Calculated properties

| Crystal | Space group | System | Functional | Remark | Result |
|---|---|---|---|---|---|
| elemental silicon | Fd3̄m | undissociated screw dislocation, Burgers vector 1/2⟨110⟩, line along ⟨110⟩, core structure: shuffle set, in the middle of a six-membered ring, dipole array with cores 19 Å apart | dielectric-dependent r²SCAN hybrid on r²SCAN geometries | the same calculation in HSE06 missed its lab check | HOMO position above bulk Ev, bulk bandgap 1.14 eV 0.26 eV; lowest unoccupied state above the bulk valence band maximum, for a bulk band gap of 1.14 eV 0.82 eV |
| carborundum | F4̄3m | Lomer dislocation, Burgers vector 1/2⟨110⟩, line along ⟨110⟩, glide plane (001), core structure: 5/7 ring, dipole array with cores 15 Å apart | HSE06 on r²SCAN geometries | this method missed its lab check; the crystal between the cell's cores is strongly sheared | E_HOMO − E_VBM(bulk) over both dislocation cores, with bulk Eg = 2.23 eV 0.34 eV; LUMO energy above the bulk valence-band edge, both cores considered, with a bulk bandgap of 2.23 eV 2.18 eV |
| indium monophosphide | F4̄3m | Shockley partial with its Burgers vector at 90° to the dislocation line, Burgers vector 1/6⟨112⟩, line along ⟨110⟩, glide plane (111), core structure: glide set, with the single-period reconstruction, dipole array with cores 20 Å apart | DFT (r2SCAN) | the same calculation in HSE06 missed its lab check | E_HOMO − E_VBM(bulk) over both dislocation cores, with bulk Eg = 1.03 eV 0.55 eV; LUMO energy above the bulk valence-band edge, both cores considered, with a bulk bandgap of 1.03 eV 0.88 eV |
| ZnTe | F-43m | perfect 60° dislocation, Burgers vector 1/2⟨110⟩, line along ⟨110⟩, glide plane (111), lowest core structure found, dipole array with cores 20 Å apart | HSE06 on r²SCAN geometries | this method missed its lab check | E_HOMO − E_VBM(bulk) over both dislocation cores, with bulk Eg = 2.24 eV 0.50 eV; LUMO energy above the bulk valence-band edge, both cores considered, with a bulk bandgap of 2.24 eV 1.96 eV |
| ZnO | P63mc | threading mixed (a+c) dislocation, Burgers vector 1/3⟨11-23⟩, line along [0001], glide plane (1-100), lowest core structure found, dipole array with cores 17 Å apart | HSE06 on r²SCAN geometries | this method missed its lab check | E_HOMO − E_VBM(bulk) over both dislocation cores, with bulk Eg = 2.54 eV 0.14 eV; LUMO energy above the bulk valence-band edge, both cores considered, with a bulk bandgap of 2.54 eV 2.45 eV |
| zinc monoselenide | F4̄3m | perfect dislocation with an angle of 60° between Burgers vector and line direction, Burgers vector 1/2⟨110⟩, line along ⟨110⟩, glide plane (111), core structure: glide set, with a 5/7 ring and a single period, dipole array with cores 20 Å apart | HSE06 on r²SCAN geometries | this method missed its lab check | E_HOMO − E_VBM(bulk) over both dislocation cores, with bulk Eg = 2.42 eV 1.23 eV; LUMO energy above the bulk valence-band edge, both cores considered, with a bulk bandgap of 2.42 eV 1.85 eV |
| germanium | Fd3̄m | Lomer dislocation, Burgers vector 1/2⟨110⟩, line along ⟨110⟩, glide plane (001), core structure: 5/7 ring, dipole array with cores 20 Å apart | HSE06 on r²SCAN geometries | this method missed its lab check; the cell has little or no gap, so it may not be converged; an electronic state is unsure; the crystal between the cell's cores is strongly sheared | HOMO position above bulk Ev, bulk bandgap 0.77 eV 0.05 eV; lowest unoccupied state above the bulk valence band maximum, for a bulk band gap of 0.77 eV 0.14 eV |
| InN | P63mc | threading screw (c-type) dislocation, Burgers vector [0001], line along [0001], core structure: double 6 ring, with its middle columns unbonded, dipole array with cores 21 Å apart | HSE06 on r²SCAN geometries | this method missed its lab check; the cell has little or no gap, so it may not be converged; bands overlap or are partly filled | HOMO position above bulk Ev, bulk bandgap 0.68 eV 0.82 eV; lowest unoccupied state above the bulk valence band maximum, for a bulk band gap of 0.68 eV 1.00 eV |
| cadmium(II) telluride | F4̄3m | Shockley partial with its Burgers vector at 30° to the dislocation line, b = 1/6⟨112⟩, line direction ⟨110⟩, slip plane (111), lowest-energy core found, periodic dislocation dipole, core separation 22 Å | DFT (r2SCAN) | the same calculation in HSE06 missed its lab check | E_HOMO − E_VBM(bulk) over both dislocation cores, with bulk Eg = 1.17 eV 0.36 eV; LUMO energy above the bulk valence-band edge, both cores considered, with a bulk bandgap of 1.17 eV 1.12 eV |
| gallium mononitride | P6₃mc | 1/6⟨20-23⟩ partial dislocation, Burgers vector 1/6⟨2-203⟩, line along ⟨11-20⟩, fault plane (0001), core structure: 5/7 ring, with every atom fourfold, dipole array with cores 16 Å apart | DFT (r2SCAN) | the same calculation in HSE06 missed its lab check | E_HOMO − E_VBM(bulk) over both dislocation cores, with bulk Eg = 2.37 eV 1.65 eV; LUMO energy above the bulk valence-band edge, both cores considered, with a bulk bandgap of 2.37 eV 2.06 eV |
| BN | F-43m | Lomer edge dislocation, Burgers vector 1/2⟨110⟩, line along ⟨110⟩, glide plane (001), lowest core structure found, dipole array with cores 11 Å apart | DFT (r2SCAN) | the same calculation in HSE06 missed its lab check; the crystal between the cell's cores is strongly sheared | E_HOMO − E_VBM(bulk) over both dislocation cores, with bulk Eg = 5.0 eV 1.71 eV; LUMO energy above the bulk valence-band edge, both cores considered, with a bulk bandgap of 5.0 eV 3.64 eV |
| BAs | F-43m | 90° Shockley partial, Burgers vector 1/6⟨112⟩, line along ⟨110⟩, glide plane (111), core structure: glide set, with the single-period reconstruction, dipole array with cores 16 Å apart | HSE06 on r²SCAN geometries | this method missed its lab check; the cell has little or no gap, so it may not be converged; bands overlap or are partly filled | E_HOMO − E_VBM(bulk) over both dislocation cores, with bulk Eg = 1.84 eV 0.03 eV; LUMO energy above the bulk valence-band edge, both cores considered, with a bulk bandgap of 1.84 eV 0.10 eV |
| gallium monophosphide | F4̄3m | undissociated screw dislocation, Burgers vector 1/2⟨110⟩, line along ⟨110⟩, core structure: shuffle set, in the middle of a six-membered ring, dipole array with cores 19 Å apart | HSE06 on r²SCAN geometries | this method missed its lab check | HOMO position above bulk Ev, bulk bandgap 2.23 eV 0.20 eV; lowest unoccupied state above the bulk valence band maximum, for a bulk band gap of 2.23 eV 1.72 eV |
| aluminium nitride | P6₃mc | undissociated basal screw dislocation, Burgers vector 1/3⟨11-20⟩, line along ⟨11-20⟩, core structure: shuffle set, in the middle of a six-membered ring, dipole array with cores 15 Å apart | dielectric-dependent r²SCAN hybrid on r²SCAN geometries | the same calculation in HSE06 missed its lab check | HOMO position above bulk Ev, bulk bandgap 6.64 eV 0.28 eV; lowest unoccupied state above the bulk valence band maximum, for a bulk band gap of 6.64 eV 6.33 eV |
| aluminium arsenide | F4̄3m | interstitial-type Frank partial dislocation, b = 1/3⟨111⟩, line direction ⟨110⟩, stacking fault on (111), lowest-energy core structure found, dislocation dipole array with core separation 19 Å | DFT (r2SCAN) | the same calculation in HSE06 missed its lab check; the cell has little or no gap, so it may not be converged | E_HOMO − E_VBM(bulk) over both dislocation cores, with bulk Eg = 1.81 eV 1.01 eV; LUMO energy above the bulk valence-band edge, both cores considered, with a bulk bandgap of 1.81 eV 1.03 eV |
| gallium monoarsenide | F4̄3m | interstitial-type Frank partial dislocation, Burgers vector 1/3⟨111⟩, line along ⟨110⟩, fault plane (111), core structure: 5/7 ring, with every atom fourfold, dipole array with cores 20 Å apart | HSE06 on r²SCAN geometries | this method missed its lab check; the cell has little or no gap, so it may not be converged; bands overlap or are partly filled | E_HOMO − E_VBM(bulk) over both dislocation cores, with bulk Eg = 1.36 eV 0.67 eV; LUMO energy above the bulk valence-band edge, both cores considered, with a bulk bandgap of 1.36 eV 0.67 eV |